First-principles data

We ran PBE0-D3(BJ) on the gas-phase reaction NbCl5(thf) → NbCl5 + THF (thf: tetrahydrofuran) and found that its length of the Nb-O bond to the dissociating ligand before dissociation is 2.244 angstrom, its total Wiberg-Mayer bond index to the leaving ligand is 0.32, its relaxed force constant (1/compliance constant) of the scissile bond is 90 N/m, its Σq_Bader over the atoms of the leaving ligand, reactant state is 0.09 e and its D_e to unrelaxed fragments is 140 kJ mol⁻¹.